Calculated properties

## a-GaZnO (Ga:Zn = 2:1), O atom (bonded to 3 Ga and 1 Zn; 3.81 Å from the defect) at an O vacancy holding two H (charge +2; as one H on metal and a hydroxyl; the missing O was bonded to 2 Ga and 2 Zn; nearest metals Ga at 1.7 Å, Ga at 2.3 Å, Zn at 2.4 Å, Zn at 2.5 Å and Ga at 3.5 Å)
HSE06 on r²SCAN geometries results
remark: such values missed their lab check; a learned potential made the glass
¹⁷O C_Q: 3.99 MHz

## the reaction HfH(NH)F* → HfHF* + NH* on Hf/N-terminated HfN(100)
harmonic transition-state theory on RPBE//rev-vdW-DF2 results
log10 of the forward rate coefficient in s⁻¹ at 200 °C: -14.7
log10 of the forward rate coefficient in s⁻¹ at 300 °C: -9.9
log10 of the forward rate coefficient in s⁻¹ at 400 °C: -6.5
base-10 logarithm of the per-site reverse rate constant in s⁻¹ at 300 °C and unit coverages: 6.5

## a single Ag adatom on two layers of pseudomorphic Ag on Ru(0001)
r²SCAN+rVV10 results
remark: this method missed its lab check on metal adatoms; the adatom is metastable, as it's lower once it enters or rearranges the surface; the added element's arrangement is assumed
adatom adsorption energy, E_ads = E(slab+atom) − E(slab) − E(atom): -2.427 eV

## isolated Zn adatom on H-terminated Ge(100)-(2×1) (one H per dimer atom)
transition-state theory on HSE06//r²SCAN+rVV10 with r²SCAN+rVV10's prefactor results
remark: the same calculation in r2SCAN+rVV10 missed its lab check on barriers; only a scale, as the barrier is under 3 kT
site-to-site jump frequency per path along the second-easiest direction at 25 °C: 6e+11 s⁻¹
site-to-site jump frequency per path along the second-easiest direction at 100 °C: 9e+11 s⁻¹
site-to-site jump frequency per path along the second-easiest direction at 250 °C: 1.4e+12 s⁻¹
site-to-site jump frequency per path along the second-easiest direction at 400 °C: 1.9e+12 s⁻¹

## reaction in which ClO⁻ in water oxidizes the silicon–silicon bond of the Si model cluster SiHF2-SiH3, 3 further explicit waters, etchant at 1 mol/L, multistep oxidation
ωB97M-V/SMD//B3LYP-D4 results
remark: this method missed its lab check; no saddle was found, so a constrained structure stands in for it
electronic energy of the second transition state relative to the separated reactants (Si-O forms and Si-O breaks): -33.8 kJ/mol

## zinc-blende gallium phosphide, Hf incorporated on the Ga sublattice (Hf_Ga), net spin 1 μB at charge 0 and 2 μB at charge -1
HISS + one-dimensional multiphonon theory with HSE06 coupling results
remark: such values missed their lab check badly, and real capture can be far faster
direct NMP electron capture cross section, 300 K, charge state 0: 1.9e-15 cm²

## amorphous Si3N4 terminated with 4.3 F and 4.3 NH per nm², O atom (bonded to 2 Si of the surface) of adsorbed atomic O, coverage 0.86 per nm²
PBEsol ΔSCF on r²SCAN+rVV10 geometries results
remark: not checked against measurements; one small patch, and a learned potential made the glass; the surface is metastable, as it has a lower form; a bond of the surface opens
ΔE_B(O 1s) relative to O bound to 2 H in H2O(g): -2.61 eV

## sphalerite (zinc sulphide), Li at an interstitial site (Li_i)
DD-RSH-CAM results
remark: a lower state may be missing; this method missed its lab check
maximum stable charge state: 1 e
minimum stable charge q_min: 0.00 e

## monoclinic HfO2 [P21/c], N on O's site next to a vacancy of O, on the O site with 4 Hf neighbours at a mean 2.20 Å and the O site with 3 Hf neighbours at a mean 2.08 Å, net spin 1 μB at charge 0 and 0 μB at charge -1, in a metastable form at charge -1
HISS results
remark: such barriers missed their lab check, and real ones can be far lower
electron capture barrier E_b (classical, CCD, initial charge state q = 0): 0.04 eV
activation barrier for capture of an electron at charge 0, Marcus model: 0.03 eV

## a Si dangling bond (backed by three Si) near the interface of HfO2 on Si(001), 0.6 Å into the Si from interface 1, the upper (001) face of Si against HfO2, total charge 0, reaction: Si• + NH3 → Si-NH2 + H
RPBE results
remark: one path at one site in one model; the bonds that change differ from those named; the released atom ends up bonded, not free; the products have a lower arrangement; not checked against measurements
backward barrier: 0.78 eV

## aqueous SiF3-NHBH2 + HF + H3O⁺ reaction (Si–N cleavage, SiBN cluster model), 3 further explicit waters, etchant at 1 mol/L, its parts already together, associative path
DLPNO-CCSD(T)/CBS//B3LYP-D4 plus ωB97M-V/SMD solvation results
remark: this method missed its lab check; in ωB97M-V/SMD it lies below a neighboring minimum, so is no barrier from that side
G_rel of the 3rd TS (Si-N bond-breaking step, T = 25 °C, zero at isolated reactants): 9.7 kJ mol⁻¹

## pre-abstraction complex for Ga(C2H5)3 + Br → Ga(CH3CH)(C2H5)2 + HBr (gas phase), doublet
ωB97X-D3(BJ) results
entropy relative to the separated reactants at 298 K and 1 bar: -104.6 J/(mol K)
Ga–Br bond length (additional bond between the reactants): 2.34 Å
MBO of the extra Ga–Br bond between the two reactants: 0.95
sum of Hirshfeld charges on the atoms of the first reactant: 0.28 e
total spin population on the atoms of the first reactant: 0.97

## amorphous In-Ga-Zn-O (In:Ga:Zn = 2:3:1), In atom (with a share of the trapped electrons; neighbours O at 2.31, 2.39, 2.41 and 2.45 Å; nearest metal Ga at 3.32 Å; 2.78 Å from the defect) at interstitial H (charge -1; as a hydroxyl; nearest metals Zn at 2.4 Å, Ga at 2.6 Å, In at 2.7 Å, In at 2.8 Å and Ga at 3.0 Å)
r2SCAN results
remark: such values missed their lab check, which had only other elements; a learned potential made the glass; it may ionize in a larger cell; metals trap two of the electrons, and in HSE06 such forms are almost never as stable as charge +1
¹¹⁵In NQCC (C_Q): 143 MHz
EFG tensor asymmetry: 0.58

## 4H-silicon carbide, pair made of vanadium incorporated on the Si sublattice and P incorporated on the Si sublattice, 4H polytype, charge 0, spin 1, on the quasi-cubic site of Si and the quasi-cubic site of Si, about C1 symmetry, nucleus: Si with 4 C at 1.84 to 1.90 Å, 3.09 Å from the atom with the most spin, mean of 2 alike
DD-PBE0 on HSE06 geometries results
spin-up minus spin-down electron count in the atom's Voronoi cell: 0.010 electrons

## HfO2/SiO2 on (001) Si0.5Ge0.5 coherently strained to silicon, Si atom (bonded to 2 O at 1.64 to 1.66 Å, 1 Si at 2.31 Å and 1 Ge at 2.33 Å; bonded to the added O; 0.8 Å into the Si0.5Ge0.5 from the Si0.5Ge0.5/SiO2 interface at the channel's upper face) at a Si dangling bond (backed by one Ge, one O and one Si) with added OH (charge 0; 0.2 Å into the amorphous SiO2 from the Si0.5Ge0.5/SiO2 interface at the channel's upper face) in a stack
HSE06 ΔSCF results
remark: atoms' shifts narrowly missed their lab check; one small model of the interface; the alloy is an ordered stand-in; the frozen core made Si's shifts 12% too large in test molecules
Si 2p core-level shift (CLS) referenced to the same atom in the defect-free cell: 0.50 eV

## (101) face of alpha-cristobalite SiO2 carrying 4.9 hydroxyls per square nanometre as single silanols, Si atom (in C6H18ClGaSbSi2; bonded to 3 C and Sb; one of 2 alike) of the adsorbed product of the step O-GaCl2* + Sb(SiMe3)3 → O-GaCl(Sb(SiMe3)2)* + SiMe3Cl (earlier: GaCl3 monomer binds at O-H and loses Cl as HCl), coverage 0.61 per nm²
r²SCAN on r²SCAN+rVV10 geometries results
remark: the product may have lower forms
Si Bader charge (ground state): 2.30 e

## gaseous Hf(OMe)4(CO), name: carbonyltetramethoxohafnium
binary-encounter-Bethe (BEB) theory on G0W0 levels//ωB97X-D3(BJ) results
remark: not checked against measurements
maximum of the total ionization cross section σ_ion(E) for electron collisions: 27.3 Å²
electron energy at the ionization cross section maximum: 82 eV

## gas-phase dissociation Cu(acac)(PMe3)⁺ → Cu(PMe3) + acac⁺ (rearranged), acac: acetylacetonato
ωB97M-V//ωB97X-D3(BJ) results
remark: not checked against measurements; the double hybrid and the other functionals disagree
energy change on dissociation at 0 K: 6.02 eV

## first transition state for cleavage of the Si–O bond in the SiO2 cluster model Si(OH)F2-OSiH3 by OH⁻ in aqueous solution, 6 further explicit waters, etchant at 1 mol/L, associative path; at this point: Si-O forms
B3LYP-D4/C-PCM results
d(Si–O) for the bond to the leaving group: 1.648 Å
imaginary frequency magnitude: 115 cm-1
r(Si–O, forming): 2.174 Å
angle between the incoming and leaving groups at the reaction center: 81 degrees

## surface reaction HCN* → CH* + N* over θ-CuAl2(101) (Al/Cu termination)
rev-vdW-DF2 results
remark: this method missed its lab check; the surface itself rearranges
activation energy from the adsorbed reactant: 0.94 eV
TS energy vs. gas-phase reactant: -0.55 eV

## 3R-MoS2 [R3m], interstitial Ar, with the pure elements as reservoirs
rev-vdW-DF2 with HSE06 band edges results
remark: a lower state may be missing; not converged with the cell's size; not checked against measurements
formation energy for E_F in the middle of the band gap: 3.97 eV
most stable charge state with the Fermi level at midgap: 0.00 e

## a-GaZnO (Ga:Zn = 5:1), O atom (bonded to 2 Ga and 1 Zn; 1.61 Å from the defect) at interstitial H (charge -1; as a hydroxyl; nearest metals Ga at 2.4 Å, Ga at 2.5 Å, Ga at 2.5 Å, Ga at 2.6 Å and Zn at 2.6 Å)
r2SCAN results
remark: not checked against measurements; a learned potential made the glass; metals trap two of the electrons; includes a lasting rearrangement of the glass; without the cell's charged background, about 0.2 eV higher per unit of positive charge; with the core hole its sign may differ
O 1s binding energy shift without final-state effects, relative to the O average in the defect-free film: 0.03 eV
initial-state ΔBE(O 1s) vs. the same atom without the defect: 0.32 eV

## O_i near the a-HfO2/a-InGaZn4O7 interface, 1.6 Å into the amorphous HfO2 from interface 2, bonded to 1 O at charge +2, bonded to 1 Hf + 1 In + 2 Zn at charge -2
HSE06 results
remark: one site in one model; the defect moves or rebonds away from this site; its depth differs with its charge; this method missed its lab check
+1/-1 CTL referenced to the VBM of amorphous InGaZn4O7: 1.93 eV
thermodynamic transition level (+1/-1), energy below the conduction band minimum of amorphous InGaZn4O7: 0.55 eV
+1/-1 CTL referenced to the VBM of amorphous HfO2: 1.90 eV
thermodynamic transition level (+1/-1), energy below the conduction band minimum of amorphous HfO2: 3.66 eV
-1/-2 CTL referenced to the VBM of amorphous InGaZn4O7: 1.99 eV
thermodynamic transition level (-1/-2), energy below the conduction band minimum of amorphous InGaZn4O7: 0.49 eV

## a-InGaO (In:Ga = 1:1), Ga atom (bonded to 5 O at 1.86 to 2.08 Å) (the higher in coupling of 2 such), defect-free, quenched sample 6
r²SCAN with semicore states results
remark: such values missed their lab check; a learned potential made the glass
C_Q(⁷¹Ga): 26.8 MHz